Computed values

InAuSb [P3m1], (11-20) surface, d_slab = 12.2 Å by HSEsol (remark: doubtful: it includes the strain energy of another functional's geometry) → surface energy σ 0.63 J/m^2